| formula | symmetry | system | theory | remark | mean electron mass [m_e] |
|---|---|---|---|---|---|
| LaFI2 | #194 | - | TPSS | - | 1.11 |
| InGaSe3 | Cmc21 | - | N12 | - | 0.12 |
| Na2TlPO4 | #121 | - | DFT (PBEsol) | - | 0.65 |
| FrAg2CuTeS | #8 | - | DFT (PBEsol) | - | 0.47 |
| ZnHg2Te3 | #36 | - | r2SCAN meta-GGA | doubtful: the gap is so narrow that the bands may be inverted | 0.02 |
| InGaB4As6 | #8 | - | r2SCAN meta-GGA | doubtful | 0.28 |
| CsTlO2 | #12 | - | mBJ | - | 0.39 |
| Ba4PBr5 | #71 | - | r2SCAN meta-GGA | - | 0.53 |
| As2OS2 | #1 | freestanding sheet, 2-layer-thick film | rVV10 | - | 1.49 |
| Y3ScIn2N6 | Pmmm | - | DFT (PBEsol) | - | 0.17 |
| Cu2ZnSiS3Se | #40 | - | DFT (PBEsol) | - | 0.17 |
| Tl2ZnF4 | #139 | - | DFT (PBEsol) | - | 0.45 |
| CsRbSr2Sb2 | #99 | - | HSE06 hybrid DFT | - | 0.23 |
| Cd4Hg2MgZnTe8 | P1 | - | r2SCAN meta-GGA | - | 0.08 |
| Pb2CdSe3 | #164 | - | r2SCAN+rVV10+SOC | - | 0.15 |
| BiInTeS2 | #6 | - | SCAN+rVV10 | - | 0.27 |
| La2OSe2 | #36 | - | r2SCAN meta-GGA | - | 0.65 |
| Li2AgAsS4 | #121 | - | vdW-DF-C09 | - | 0.48 |
| Al2Se5 | #12 | freestanding sheet, 2-layer-thick film | rVV10 | - | 0.26 |
| Ca2NbN3 | C2/c | - | optB88-vdW | - | 0.52 |
| K2CuBrCl6 | #139 | - | TM | - | 0.25 |
| ScNbO4 | #12 | - | r2SCAN+rVV10 | - | 1.02 |
| Mg3Te2Se | #71 | - | r2SCAN meta-GGA | doubtful | 0.25 |
| LiAg3Bi4Zr2O8Se4 | #21 | - | DFT (PBEsol) | - | 0.22 |
| Li2BrI | #8 | - | DFT (PBEsol) | - | 0.37 |
| InGa5Te3Se3 | #8 | - | r2SCAN+D3(BJ) | - | 0.27 |
| Cu2TeBr6 | R-3 | - | HSE06+D3 | - | 0.72 |
| NaAlSe2 | #12 | - | TM | - | 0.30 |
| CuZnCdInS4 | #82 | - | vdW-DF3-opt1 | - | 0.08 |
| SrNi2ZnF8 | #65 | - | DFT (PBEsol) | doubtful | 5.41 |
| Sr3Sn2GeF18 | #71 | - | r2SCAN meta-GGA | - | 0.75 |
| BiSbSeTe2 | #166 | freestanding sheet, 1L nanosheet | rVV10 | - | 0.09 |